Simulation summary

| formula | space group | case | theory | remark | mean separation of the defect's lithium atom from 3 neighbouring oxygen atoms [Å] |
|---|---|---|---|---|---|
| β-Ga2O3 | C2/m | Li on Ga's site, charge +1, at a 4-fold site of Ga, Cs symmetry | PBEsol at r2SCAN's lattice | the ground state's spin is unsure | 1.893 |